We ran HSE06 on r2SCAN geometries on Ir on Si's site at the 30° Shockley partial in Si (space group Fd-3m) (Burgers vector 1/6⟨112⟩, line along ⟨110⟩, glide plane (111), core structure: glide set, with its core atoms paired along the line, one defect per 15.4 Å of line) (remark: the same calculation in r2SCAN missed its lab check) and found that its defect–dislocation binding energy at midgap E_F, q = -1 at the core and q = +1 in the bulk, positive for attraction is 0.63 eV, its segregation energy to the dislocation for charge state +1, sign chosen so that positive means attraction is 0.09 eV, its segregation energy to the dislocation for charge state 0, sign chosen so that positive means attraction is 0.42 eV and its segregation energy to the dislocation for charge state -1, sign chosen so that positive means attraction is 1.01 eV.